Computed values

Formula & Symmetry & Case & Functional & Maximum distance from Hg to its first-shell neighbors [Å] & Relative change in volume ΔV/V$_{0}$ [%] \\
\hline
HgSnSe & Cmme & at p = 3 GPa & r²SCAN & 3.434 & -8.211 \\